Calculated properties

- Ag₂TcF₆ in P3̄m1, on the lattice of Na2TcF6: WC (remark: doubtful: the average over energy may be far from the value at the Fermi level itself, and can even change the other way) density of electronic states g(E) within roughly 0.2 eV on either side of the Fermi level 1.602 states/eV per atom
- BaLuLiTe3 in P21/m: LDA (remark: doubtful: it includes the strain energy of another functional's geometry) enthalpy of formation -1.42 eV atom⁻¹